Calculated properties

Crystal & System & Functional & Remark & Result \\
\hline
shorted FeCAP made of (001)-oriented Pca21 Hf$_{0.5}$Zr$_{0.5}$O$_2$ and (111)-oriented, titanium-terminated TiN electrodes & 8 cation planes thick, ordered alloy, rock-salt TiN strained to fit the film, abrupt single-domain model, polarization counted from cubic fluorite, polarized from bottom to top, with one added O atom between cation planes 4 and 5 from the bottom, one per 79 Å², neutral cell & LDA on r2SCAN+rVV10 geometries & not checked against measurements; the added atom left the layer that it was put in; the film became distorted at an interface & formation energy of the added O (relative to O2 at 0 K, uncorrected) -4.74 eV \\
MoO$_2$Cl$_2$* dissociation to MoO$_2$Cl* + Cl* on CH$_3$/Mo(321) with 7.2 CH$_3$ species/nm² & slab cell with a surface area of 1.11 nm² & harmonic transition-state theory on r2SCAN+rVV10//rev-vdW-DF2 & the same calculation in rev-vdW-DF2 missed its lab check on clean surfaces' barriers; the barrier may be too high, as the path starts above the reactants' lowest state; the layer rearranges into a higher form than its reference, and a lower one may exist; the search may have missed a lower arrangement of the layer; no saddle was found on the path; may be too fast, as any rise to the separated fragments isn't counted & log10 of the reaction probability per collision from the gas (300 °C, if the layer doesn't block it) 0.0 \\
F_O in amorphous In-Ga-Zn-O (In:Ga:Zn = 5:1:6) & - & HSE06 (relaxed in HSE06) & a learned potential made the glass; not checked against measurements; a lower hop is often missed; one hop doesn't show how mobile it is & standard deviation over sites of the lowest single-hop barrier (charge +1, F moves to another place) 0.57 eV \\
pristine (0001) facet of β-phase Si$_3$N$_4$ & surface Si atom (bonded to 3 N, and to O of the adsorbate; 0.3 Å below the adsorbate-free surface's top heavy atom; Si-N 1.69 to 1.72 Å, Si-adsorbate O 1.74 Å) beside reacted dicobalt hexacarbonyl tert-butylacetylene (split into C12H9Co2O6 (on N and Si) and H (on N)), adsorbate coverage of 0.67 per nm² & r2SCAN on r2SCAN+rVV10 geometries & the surface is metastable, as it has a lower form; other products may be lower & Bader charge of Si (ground state) 3.09 e; Bader charge of Si (with the core hole, counting its charge) 3.06 e \\
gaseous Ag(CO) & name: carbonylsilver & binary-encounter-Bethe (BEB) theory on G0W0 levels//ωB97X-D3(BJ) & not checked against measurements & total electron-impact ionization cross section at 50 eV 8.60 Å²; total electron-impact ionization cross section at 70 eV 9.13 Å²; total electron-impact ionization cross section at 100 eV 9.08 Å²; total electron-impact ionization cross section at 200 eV 7.63 Å²; total electron-impact ionization cross section at 500 eV 4.76 Å²; total electron-impact ionization cross section at 1000 eV 2.96 Å² \\
amorphous indium gallium zinc oxide with an atomic ratio of In:Ga:Zn = 2:3:1 & O atom (bonded to 1 Ga and 2 Zn; 2.44 Å from the defect) at interstitial H (charge -1; as a hydroxyl; nearest metals Zn at 2.4 Å, Zn at 2.5 Å, In at 2.6 Å, Ga at 2.9 Å and Ga at 3.3 Å) & LAK on r2SCAN geometries & such values missed their lab check; a learned potential made the glass; metals trap two of the electrons, and in HSE06 such forms are almost never as stable as charge +1; includes a lasting rearrangement of the glass & quadrupole coupling C_Q of ¹⁷O 3.85 MHz \\
N dangling bond + H, backed by two Si, near the interface of Si$_3$N$_4$ on polar GaN faces & 2.7 Å into amorphous Si$_3$N$_4$ from interface 1 (Ga face, (0001), of GaN) & HISS & one site in one model; the carrier is trapped on other atoms nearby; a lower structure may be missing; a form with H as a separate proton is probably lower; not checked against measurements & binding energy (positive if bound) relative to a free H atom (charge 0 before and after) 5.10 eV \\
clean TiN(100) surface & Si atom (in C2H6ClSi; bonded to 2 C and Cl, and to Ti of the surface) of reacted SiMe2Cl2 (split into C2H6ClSi (on Ti) and Cl (on Ti)), adsorbate coverage of 0.86 per nm² & RPBE ΔSCF on r2SCAN+rVV10 geometries & not checked against measurements; other products may be lower & core-level Si 2p3/2 binding-energy shift (relative to Si bonded to 2 C and 2 Cl in gaseous SiMe2Cl2, after adding the adsorbate-free surface's work function) -5.14 eV \\
gaseous GeCl4(NHMe2) & name: tetrachloro(dimethylamine)germanium & binary-encounter-Bethe (BEB) theory on G0W0 levels//ωB97X-D3(BJ) & this method missed its lab check & peak total electron-impact ionization cross section 25.5 Å² \\
amorphous InGaO_x (In/Ga = 2/1) & O atom (bonded to 1 In and 2 Ga; 2.83 Å from the defect) at an O vacancy holding one H (charge +1; as H on metal; the missing O was bonded to 3 In and 1 Ga; nearest metals In at 2.2 Å, In at 2.2 Å, In at 2.2 Å, Ga at 2.3 Å and Ga at 4.0 Å) & HSE06 on r2SCAN geometries & such values missed their lab check; a learned potential made the glass & quadrupole coupling C_Q of ¹⁷O 4.87 MHz \\
[Sc(C$_2$H$_4$NO$_2$)(OH)(H$_2$O)$_4$]⁺ dissolved in water & pentagonal bipyramidal, singlet, ligand bound by 1 amine N and 1 carboxyl O; ligand, in any protonation state: glycinate & ωB97M-V/SMD//B3LYP-D4 with no outer waters & - & Wiberg bond order from Sc to the ligand's carboxyl O 0.43; Wiberg bond order from Sc to the ligand's amine N 0.32; Wiberg bond order from Sc to hydroxide 0.85; lowest Wiberg bond order from Sc to water 0.26; highest Wiberg bond order from Sc to water 0.30 \\
α-quartz SiO$_2$(0001) covered with geminal silanols at a density of 9.7 nm⁻² & band of the antisymmetric deformation of CH3 bonded to Si (6 modes per cell) at the reacting site after the step O-H* + SiMe3(NMe2) → O-SiMe3* + HNMe2, 1.4 nm² per periodic cell & DFT (PBEsol) & not checked against measurements; the product may have lower forms & infrared intensity (per cell, field normal to the surface) 8.9 km/mol \\